[HSE12s] LiSr4Fe3O12 [Im-3m, #229], neutral O vacancy (V(O)) (next to 1 Fe), simulation box of 40 atoms (remark: doubtful): net magnetic moment of the simulation cell (spin only) = 21.28 μ_B
[DFT-LDA] Sb2Te5, neutral Sb-on-Te antisite defect (Sb(Te)) (4-fold site) in a sheet, simulation box of 35 atoms (remark: doubtful: the moment doesn't fit the electron count, so bands are partly filled on this k-mesh): net magnetic moment of the simulation cell (spin only) = 0.657 μ_B, largest atomic spin magnetic moment = 0.048 μ_B
[DFT (PBEsol)] PtNi3O6 [R3, #146], neutral Pt-on-Ni antisite defect (Pt(Ni)) (site 1 of 3), simulation box of 40 atoms: net magnetic moment of the simulation cell (spin only) = 0.000 μ_B, largest atomic spin magnetic moment = 1.307 μ_B
[vdW-DF-cx] beta-lutetium pyrosilicate, Cd substitutional on Lu (Cd(Lu)), substitution level 1/6: net magnetic moment of the simulation cell (spin only) = 0.999 μ_B, largest atomic spin magnetic moment = 0.143 μ_B
[SCAN+rVV10] Ti6Al2O [Fm-3m, #225], neutral Al vacancy (V(Al)), simulation box of 36 atoms (remark: doubtful: the moment doesn't fit the electron count, so bands are partly filled on this k-mesh): net magnetic moment of the simulation cell (spin only) = 3.889 μ_B, largest atomic spin magnetic moment = 0.238 μ_B
[HSE06 hybrid DFT] KNCO [R3m, #160], Ge substitutional on N (Ge(N)), substitution level 1/16: net magnetic moment of the simulation cell (spin only) = 1 μ_B, largest atomic spin magnetic moment = 0.256 μ_B
[DFT-LDA] geikielite (magnesium titanate), Cd substitutional on Ti (Cd(Ti)), with 7.14% cadmium: net magnetic moment of the simulation cell (spin only) = 2 μ_B, largest atomic spin magnetic moment = 0.379 μ_B
[r2SCAN+rVV10] scandium aluminate perovskite, Te substitutional on Al (Te(Al)), substitution level 1/8: net magnetic moment of the simulation cell (spin only) = 1 μ_B, largest atomic spin magnetic moment = 0.163 μ_B
[DFT-LDA] Ba5Ta4O15 [P-3m1, #164], Cs substitutional on Ba (Cs(Ba)) (site 1 of 3), substitution level 1/5 (remark: doubtful): net magnetic moment of the simulation cell (spin only) = 0.477 μ_B, largest atomic spin magnetic moment = 0.050 μ_B
[DFT-LDA] K3Ta2BiO9 [P-3m1, #164], W substitutional on Ta (W(Ta)), substitution level 1/4 (remark: doubtful): net magnetic moment of the simulation cell (spin only) = 0.000 μ_B, largest atomic spin magnetic moment = 0.000 μ_B
[r2SCAN meta-GGA] Mg2CuTeO6 [P1, #1], neutral O vacancy (V(O)) (site 5 of 6), simulation box of 30 atoms: net magnetic moment of the simulation cell (spin only) = 3 μ_B, largest atomic spin magnetic moment = 0.705 μ_B
[SCAN+rVV10] Mg2PbMnO6 [R3], Bi substituting for Pb, 1 in 4: net magnetic moment of the simulation cell (spin only) = 11 μ_B, largest atomic spin magnetic moment = 2.749 μ_B